First-principles data

## EuMoO4 (I41/a), at 600 K
r2SCAN results
3rd-order/2nd-order force ratio in percent for thermal displacements with classical statistics: 24
percentage share of four-phonon interactions in the scattering of heat-conducting phonons: 8
percent of lattice heat conduction due to interband phonon tunneling: 21

## LaP3O9·3H2O (P-6)
r2SCAN results
remark: signs depend on the cell's orientation
piezoelectric modulus d11: -2.7 pC/N
piezoelectric modulus d22: 2.0 pC/N

## α-Ba2P2O7
r2SCAN results
average on-site harmonic force constant for barium: 102 N/m
average on-site harmonic force constant for phosphorus: 1020 N/m
average on-site harmonic force constant for oxygen: 335 N/m

## CrPrTeO6 (P-31c, no. 163)
r2SCAN+U results
ΔH_f: -2.36 eV atom⁻¹

## BaPdS2O8 (C2/m, no. 12), conduction-band electrons
HSE06 + SOC results
S (300 K, doping 1e+18 cm⁻³): -734 μV/K
S (300 K, doping 1e+19 cm⁻³): -536 μV/K
S (300 K, doping 1e+20 cm⁻³): -336 μV/K
S (300 K, doping 1e+21 cm⁻³): -126 μV/K

## HfS2 (R-3m), at 300 K
r2SCAN+rVV10 results
median free path of the heat carriers: 79 nm
median group velocity v_g of the heat carriers: 3.1 km/s
median phonon scattering time for heat-carrying modes: 25 ps

## SnHfSe3 (Pnma, no. 62)
r2SCAN and r2SCAN+rVV10 results
high-frequency dielectric constant ε_∞: 9.01
ε_0 − ε_∞: 12.0
index of refraction: 3.00
optical birefringence: 0.361
normal-incidence reflectance below the band gap: 0.250
α_e: 23.3 Å³ per formula unit

## D022-Ga3Ti
r2SCAN results
Drude plasma energy: 4.8 eV
root-mean-square Fermi velocity: 0.65 ×10⁶ m/s
Allen–Dynes logarithmically averaged phonon energy: 19 meV
coupling-weighted RMS phonon energy: 22 meV
λ⟨(ħω)²⟩: 110 meV²
phonon energy ħω where cumulative λ(ω) reaches λ/2: 19 meV